Calculated properties

| Crystal | Space group | Method | Result | observed |
|---|---|---|---|---|
| Mn2TaMoO6 | R3 | r2SCAN+U | heat of formation -2.44 eV/atom | - |
| stannite Cu2HgSnSe4 | I-42m | HSE06 hybrid DFT | calculated smallest direct gap 0.32 eV | band gap = 0.17 eV (stannite, 300 K, direct) |